Simulation summary

Task: estimate the r2SCAN result for monoclinic AlIn$_{3}$NAs$_{3}$ in Cm.
Answer: frequency of the lowest Γ-point optical mode (negative values denote imaginary frequencies) -28.88 cm-1

Q: What does PBEsol give for purple plague (AuAl2) in Fm-3m (-0.5% biaxial strain in the (111) plane)?
A: The frequency of the lowest Γ-point optical mode (negative values denote imaginary frequencies) is 231.5 cm-1.

Q: What does PBEsol give for tetragonal ordered Cd$_{0.25}$Hg$_{0.75}$Te in P$\bar{4}$m2?
A: The frequency of the lowest Γ-point optical mode (negative values denote imaginary frequencies) is 19.82 cm-1.

Q: What does rVV10 give for CBrN in Pmmn (at 6 GPa)?
A: The frequency of the lowest Γ-point optical mode (negative values denote imaginary frequencies) is 89.03 cm-1.